{"formula": "Ir1 Si2 Ti1", "sg": "Pmc2₁", "case": "(010) surface plane, 9.3 Å thick film", "xc": "PBE", "nearest-neighbor distance averaged over all atoms [Å]": 2.406, "slab thickness d between the centres of the outermost atoms [Å]": 8.814, "shortest interatomic contact [Å]": 2.321}
{"formula": "AgI-IV", "case": "two-dimensional crystal, 2L", "xc": "PBE+D3(BJ)", "nearest-neighbor distance averaged over all atoms [Å]": 2.897, "average interlayer spacing [Å]": 6.409}
{"formula": "N2 Sn1 Zn1", "sg": "R3m", "case": "(11-20) surface plane, 6.8 Å thick film", "xc": "PBE", "nearest-neighbor distance averaged over all atoms [Å]": 1.994, "slab thickness d between the centres of the outermost atoms [Å]": 5.299, "shortest interatomic contact [Å]": 1.938}
{"formula": "MgLu2Ga", "sg": "Fm-3m", "case": "(110) surface, 5.0 Å film", "xc": "PBEsol", "nearest-neighbor distance averaged over all atoms [Å]": 2.949, "slab thickness d between the centres of the outermost atoms [Å]": 3.782, "shortest interatomic contact [Å]": 2.863}
{"formula": "tetragonal BiOBr", "sg": "P4/nmm", "case": "sheet, 3 layers", "xc": "r²SCAN+D3(BJ)", "nearest-neighbor distance averaged over all atoms [Å]": 2.607, "thickness excluding van der Waals radii [Å]": 22.18, "average interlayer spacing [Å]": 8.255}
{"formula": "2H-ZnSe", "case": "(11-20) surface plane, 4.0 Å thick film", "xc": "PBEsol", "nearest-neighbor distance averaged over all atoms [Å]": 2.363, "slab thickness d between the centres of the outermost atoms [Å]": 2.354, "shortest interatomic contact [Å]": 2.363}
{"formula": "C2 Hf1 Si1", "sg": "P6₃mc", "case": "(11-20) surface plane, 5.0 Å thick film", "xc": "PBEsol", "nearest-neighbor distance averaged over all atoms [Å]": 1.913, "slab thickness d between the centres of the outermost atoms [Å]": 3.637, "shortest interatomic contact [Å]": 1.802}
{"formula": "Au3Ag", "sg": "C2/m", "case": "(010) surface, 5.7 Å film", "xc": "PBEsol", "nearest-neighbor distance averaged over all atoms [Å]": 2.756, "slab thickness d between the centres of the outermost atoms [Å]": 4.173, "shortest interatomic contact [Å]": 2.740}
{"formula": "O2 Sn1", "sg": "P3₂21", "case": "(0001) surface plane, 10.6 Å thick film", "xc": "PBE", "nearest-neighbor distance averaged over all atoms [Å]": 1.961, "slab thickness d between the centres of the outermost atoms [Å]": 8.198, "shortest interatomic contact [Å]": 1.936}
{"formula": "ZnSnSb2", "case": "(001) film, about 14 Å thick, with P for the outermost Sb", "xc": "PBEsol", "nearest-neighbor distance averaged over all atoms [Å]": 2.742, "thickness excluding van der Waals radii [Å]": 12.54, "nearest-neighbour separation between a substitutional atom and the host film [Å]": 2.556}
{"formula": "TlSe-type TlInTe₂", "case": "(100) surface plane, 12.6 Å thick film", "xc": "r²SCAN", "nearest-neighbor distance averaged over all atoms [Å]": 3.011, "slab thickness d between the centres of the outermost atoms [Å]": 11.71, "shortest interatomic contact [Å]": 2.805}
{"formula": "monoclinic InGaO₃", "sg": "C2/m", "case": "(100) surface plane, 19.0 Å thick film", "xc": "PBEsol", "nearest-neighbor distance averaged over all atoms [Å]": 1.905, "slab thickness d between the centres of the outermost atoms [Å]": 16.99, "shortest interatomic contact [Å]": 1.821}